Computed values

[Meep, on r2SCAN with the gap of HSE06] pyrochlore Mn₂Y₂O₇, gap: HSE06, wavelength: 288, period: 100, width: 30, height: 150: 288 nm extinction ratio as a wire-grid polarizer = 30.4 dB, 288 nm transmittance as a wire-grid polarizer = 54 %